## Ca$_3$NbO$_5$ [P$\bar{1}$, no. 2]
r²SCAN results
volume per atom: 13.1 A^3/atom

## BBeMn$_6$Nb$_6$Si$_4$ [P$\bar{6}$2m, no. 189]
r²SCAN results
ΔE$_f$: -0.51 eV/atom

## In2NbO5 [Pbcn]
r²SCAN results
ΔE$_f$: -2.21 eV/atom

## V2RuAg [Cmmm]
r²SCAN results
mass per unit volume: 8.93 g/cm3
formation energy with respect to competing phases: 267 meV/atom
atomization energy per atom: 4.64 eV/atom
density of states at the Fermi energy: 0.71 per eV per atom

## LiMgN$_5$Ta$_2$Zn [Cc, no. 9]
r²SCAN results
ΔE$_f$: -1.07 eV/atom

## As$_2$BaMn$_4$Te$_2$ [I4/mmm, no. 139]
r2SCAN+rVV10 results
total magnetic moment per atom: 0.00 Bohr magnetons per atom

## AgNi$_4$Zr [F$\bar{4}$3m, no. 216]
r²SCAN results
ΔE$_f$: -0.32 eV/atom

## GaLaO$_2$ [C2/m, no. 12]
r²SCAN results
mass per unit volume: 5.61 g/cm3
formation energy with respect to competing phases: 41 meV/atom
atomization energy per atom: 5.86 eV/atom
density of states at the Fermi energy: 0.18 per eV per atom

## Sr4ZnO5 [Pmn21]
r²SCAN results
total magnetic moment per atom: 0.00 Bohr magnetons per atom

## ScGaO [P21/c]
r²SCAN results
mass per unit volume: 5.05 g/cm3
formation energy with respect to competing phases: 77 meV/atom
atomization energy per atom: 5.53 eV/atom
density of states at the Fermi energy: 0.11 per eV per atom

## MgTe$_3$Zr [P2$_1$/m, no. 11]
r2SCAN+rVV10 results
volume per atom: 29.3 A^3/atom

## NiVF4 [I4/mmm]
r2SCAN+U results
volume per atom: 11.9 A^3/atom

## CFeLu [P4$_2$/mmc, no. 131]
r²SCAN results
mass per unit volume: 9.20 g/cm3
formation energy with respect to competing phases: 32 meV/atom
density of states at the Fermi energy: 0.40 per eV per atom

## In$_5$S$_8$Tl [C2/m, no. 12]
HSE results
theoretical direct band gap: 2.67 eV
bandgap calculated with spin–orbit coupling (SOC): 2.60 eV

## AsBa$_2$ [I4/mmm, no. 139]
r2SCAN+rVV10 results
remark: the magnetic order is undecided
maximum local magnetic moment: 0.04 μ_B
μ$_{0M}$: 0.01 T
magnitude of the spin polarisation P at the Fermi energy: 2 %

## Al2TiTe5 [P3m1]
r2SCAN+rVV10 results
volume per atom: 29.1 A^3/atom

## TaRe2C2 [R-3m], (10-14) surface
r²SCAN results
surface energy σ: 3.31 J/m2

## ordered Sc$_{0.5}$In$_{0.5}$N [R$\bar{3}$m, no. 166]
r²SCAN results
volume per atom: 12.0 A^3/atom

## AuF$_6$Li$_2$ [P4$_2$/mnm, no. 136]
r²SCAN results
lowest energy among non-FM spin configurations, referenced to FM: -28 meV per magnetic atom

## GeP$_2$Sr$_5$ [C2/c, no. 15]
HSE results
ΔE$_f$: -0.94 eV/atom

## Ge$_3$Mn$_7$ [I4/mmm, no. 139]
r2SCAN+rVV10 results
ΔE$_f$: -0.20 eV/atom

## TiV3S4 [P-3m1]
r²SCAN results
ΔE$_f$: -1.36 eV/atom

## rutile hafnia, non-spin-polarized
r2SCAN+rVV10 results
theoretical VBM–CBM gap: 4.53 eV
experiment: HfO2 (phase not stated): band gap 5.8 eV

## Cd$_4$I$_3$P$_2$ [Pa$\bar{3}$, no. 205]
r²SCAN results
total magnetic moment per atom: 0.00 Bohr magnetons per atom